Computed values

Calculations on CsNaCrO4 (P63) with r2SCAN+rVV10 yield a density of 3.33 g/cm³, an energy above competing phases of 33 meV/atom and a cohesive energy of 4.55 eV/atom.